First-principles data

Formula  Symmetry  Functional  V/N [A^3/atom]
BaAgO2  P4/mmm  PBEsol  16.3